Simulation summary

Task: estimate the r2SCAN-D4//ωB97X-D3(BJ) result for the gas-phase dissociative electron attachment e⁻ + Cu(OH)(dmap) → Cu(dmap)⁻ + OH (dmap: 1-dimethylamino-2-propoxo) (remark: not checked against measurements).
Answer: thermochemical threshold energy at 0 K 3.00 eV

Task: estimate the rev-vdW-DF2 on r2SCAN+rVV10 geometries result for Ag single atom + V_S(top) in free-standing 1T-PtS2 monolayer (remark: the same calculation in r2SCAN+rVV10 missed its lab check).
Answer: binding energy (at its deepest site, against the free atom, positive if bound) 2.32 eV, energy relative to the free atom (at the transition state for passing through) 0.46 eV, energy relative to an adatom on the pristine sheet (at its deepest site) -1.20 eV and energy relative to an adatom on the pristine sheet (at the transition state for passing through) 1.59 eV

Task: estimate the PBE0-D3(BJ) result for the gas-phase reaction BeI2 → BeI + I.
Answer: Be-I distance to the leaving ligand in the reactant 2.159 Å, total Wiberg-Mayer bond order to the leaving ligand 0.66, relaxed force constant of the bond that breaks 208 N/m, Bader charge on the leaving ligand in the reactant -0.81 e and electronic dissociation energy to unrelaxed fragments 412 kJ/mol

Q: What does ωB97M-V/SMD//B3LYP-D4 give for the aqueous cleavage of the Si-Si bond of Si(OH)3-SiH3 (a cluster model of silicon) by water (1 further explicit water, in pure water, associative path) (remark: this method missed its lab check)?
A: The electronic energy of the reactant complex relative to the separated reactants is -33.0 kJ/mol, the electronic energy of the first transition state relative to the separated reactants (Si-O forms) is 20.6 kJ/mol, the electronic energy of the first intermediate relative to the separated reactants (adduct) is 18.4 kJ/mol, the electronic energy of the second transition state relative to the separated reactants (Si-Si breaks and H transfer) is 77.6 kJ/mol, the electronic energy of the second intermediate relative to the separated reactants (with the bond broken and a new group on the center) is 60.6 kJ/mol and the electronic energy of the third transition state relative to the separated reactants (2 H transfers) is 76.3 kJ/mol.